Calculated properties

[PBEsol on HSE06 geometries] α-Al2O3, nitrogen-fluorine pair (N_{O}–F_{O}), spin-1/2 center with charge -1 and roughly C1 symmetry (remark: this charge is never the stable one): total aluminum spin population = 0.48 electrons, total fluorine spin population = 0.12 electrons, total nitrogen spin population = 0.02 electrons, total oxygen spin population = 0.39 electrons